Computed values

(100)-oriented KMnCl3 surface (space group P4/mbm, No. 127), 10.3 Å slab; HSE03 (remark: not the ground state); electron affinity (EA) 2.81 eV
(11-20)-oriented LiInSe2 surface (space group R-3m, No. 166), 11.7 Å slab; DFT (r2SCAN); average nearest-neighbor distance ⟨dNN⟩ 2.611 Å; extent of the slab's atomic coordinates along the surface normal 10.27 Å; minimum nearest-neighbour distance 2.513 Å
(10-10)-oriented GdAgSi surface (space group P-62m, No. 189), 18.1 Å slab; DFT (r2SCAN); N(E) within ~0.2 eV of EF 0.222 states/eV per atom; spin polarisation near the Fermi level 38.28 %; largest on-site spin moment 7.115 μB
cubic double perovskite Sr2AlNbO6, indium atom occupying a strontium lattice site, 1-in-8 replacement; AM05; total magnetization of the cell 1 μB; largest on-site spin moment 0.481 μB
(101)-oriented ScAlN2 surface (space group P4/nmm, No. 129), 11.5 Å slab; SCAN+rVV10 (remark: doubtful: it includes the strain energy of another functional's geometry); surface energy σ 3.14 J/m²
ordered chalcopyrite ZnSnP2, rhenium atom occupying a zinc lattice site, 1-in-8 replacement; GAM (remark: doubtful); energy of substitution 2.11 eV
Y2Pt6Al (space group C2/m, No. 12); PET-MAD-S 1.6 (machine-learned potential); modulus of rigidity (Hill average) 50.94 GPa; VRH-averaged elastic modulus E 137.5 GPa; polycrystalline Poisson's ratio ν (Hill average) 0.350; speed of sound (longitudinal, polycrystalline) 3.957 km/s; S-wave velocity of the polycrystalline material 1.903 km/s; elastic Debye temperature θD 242.8 K
CaCuO2 (space group P4/mmm, No. 123), tungsten atom occupying a calcium lattice site, 1-in-8 replacement; DFT-PBEsol; N(E) within ~0.4 eV of EF 0.302 states/eV per atom
Sr3V2O5H2 (space group Immm); PBEsol+DMFT (remark: not the ground state); highest long-lived on-site d-electron moment in the paramagnetic (PM) phase 1.930 μB; largest instantaneous d-shell magnetic moment 2.210 μB
WPtAu (space group P4/nmm, No. 129); TM; N(E) within ~0.2 eV of EF 0.437 states/eV per atom
(001)-oriented LiMnF4 surface (space group P2_1/c, No. 14), 13.1 Å slab; DFT-PBEsol; VBM depth below vacuum 6.40 eV
(10-11)-oriented face-centered cubic Au surface, 12.1 Å slab; DFT (LDA) (remark: doubtful: it includes the strain energy of another functional's geometry); surface energy σ 1.18 J/m²; vs expt.: Au (Fm-3m): mean surface energy = 1.41 J/m² (at melting point, in vacuum, zero creep)